Calculated properties

compound & symmetry & functional & result \\
\hline
Al2Cr4Se9 & No. 165 & r2SCAN & effective mass of electrons in the (001) plane 0.63 m₀; electron m* (∥ c) 0.55 m₀ \\
CoCrV4O12 & P1 & r²SCAN+U & effective electron mass along a direction 10° from [010] 3.9 m₀; CB effective mass me* at 15° from the a* direction 10 m₀ \\
Li2BaThBr8 & No. 10 & r²SCAN+rVV10 & b-axis electron effective mass 12 m₀; electron effective mass along an axis tilted 6 degrees from [101] 15 m₀ \\
Rb2LiSb & No. 63 & r²SCAN+rVV10 & effective mass of electrons along the crystallographic a axis 0.19 m₀; electron m* (∥ c) 0.20 m₀; b-axis electron effective mass 0.22 m₀ \\
Rb4I2BrCl & P2/m & r²SCAN+rVV10 & me* (⊥ ab) 0.36 m₀; effective mass of electrons along the crystallographic a axis 0.39 m₀; b-axis electron effective mass 0.39 m₀ \\
Li2TlAlO4 & No. 121 & r2SCAN & effective mass of electrons in the (001) plane 0.34 m₀; electron m* (∥ c) 0.41 m₀ \\
CsGeTaS5 & No. 2 & r²SCAN+rVV10 & effective electron mass at 4° to the a direction 0.22 m₀; electron effective mass m* along a direction tilted 18° from the reciprocal axis b* 1.3 m₀ \\
AgNi(SO4)2 & C2/m & r²SCAN+U & b-axis electron effective mass 1.2 m₀; electron effective mass perpendicular to the bc plane 1.2 m₀; electron m* (∥ c) 15 m₀ \\
Zn2Fe(PO4)2 & No. 2 & r²SCAN+U & electron effective mass along an axis tilted 9 degrees from [1−10] 0.42 m₀; electron effective mass along an axis tilted 8 degrees from [110] 0.43 m₀; effective mass of electrons at an angle of 2° to the crystallographic c axis 0.47 m₀ \\
Gd3MoO7 & Pnma & r²SCAN+U & effective mass of electrons along the crystallographic a axis 1.4 m₀; b-axis electron effective mass 4.6 m₀; electron m* (∥ c) 12 m₀ \\
MnAlCl5 & No. 15 & r²SCAN+U+rVV10 & effective mass of electrons at an angle of 6° to the crystallographic c axis 1.2 m₀; CB effective mass me* at 6° from the a* direction 1.6 m₀; b-axis electron effective mass 3.2 m₀ \\
K3CeTb2S6 & No. 12 & r²SCAN+rVV10 & me* (4° from c*) 0.77 m₀; electron mass transverse to that direction 0.70 m₀ \\
CaC2 & C2/m & r2SCAN & me* (2° from c*) 0.33 m₀; b-axis electron effective mass 0.37 m₀; effective electron mass at 2° to the a direction 1.2 m₀ \\
Li4GaOsO6 & C2 & r2SCAN & b-axis electron effective mass 3.1 m₀; effective electron mass at 9° to the a direction 8.6 m₀; me* (9° from c*) 22 m₀ \\
Ba3SrFe2O9 & No. 164 & r²SCAN+U & effective mass of electrons in the (001) plane 2.2 m₀; electron m* (∥ c) 36 m₀ \\
NaSr2PuTe4 & No. 10 & r²SCAN+rVV10 & conduction-band effective mass along the [101] axis 5.5 m₀; b-axis electron effective mass 20 m₀ \\
BiMgCo3O8 & No. 166 & r²SCAN+U & effective mass of electrons in the (001) plane 0.94 m₀; electron m* (∥ c) 1.5 m₀ \\
Rb3LuP2 & No. 72 & r²SCAN+rVV10 & effective mass of electrons along the crystallographic a axis 0.37 m₀; electron m* (∥ c) 0.41 m₀; b-axis electron effective mass 0.44 m₀ \\
BaFe3(PO4)3 & No. 74 & r²SCAN+U & b-axis electron effective mass 16 m₀; effective mass of electrons along the crystallographic a axis 18 m₀; electron m* (∥ c) 37 m₀ \\
CsCuVCl6 & No. 5 & r²SCAN+U+rVV10 & electron effective mass along an axis tilted 3 degrees from [101] 7.4 m₀; b-axis electron effective mass 12 m₀; electron effective mass along an axis tilted 7 degrees from [10−1] 32 m₀ \\
K3ZrSe3 & No. 12 & r²SCAN+rVV10 & electron effective mass along an axis tilted 3 degrees from [10−1] 0.40 m₀; electron effective mass along an axis tilted 8 degrees from [101] 0.66 m₀; b-axis electron effective mass 0.80 m₀ \\
C12H19BO4 & P-1 & r²SCAN+rVV10 & electron effective mass along an axis tilted 8 degrees from [101] 6.4 m₀; electron effective mass along an axis tilted 18 degrees from [10−1] 13 m₀ \\
NH4NaPO3F·H2O & No. 7 & r²SCAN+rVV10 & effective electron mass at 8° to the a direction 0.52 m₀; me* (8° from c*) 0.53 m₀; b-axis electron effective mass 0.54 m₀ \\
AgClF & No. 15 & r2SCAN & electron effective mass perpendicular to the bc plane 0.31 m₀; b-axis electron effective mass 0.43 m₀; electron m* (∥ c) 2.8 m₀ \\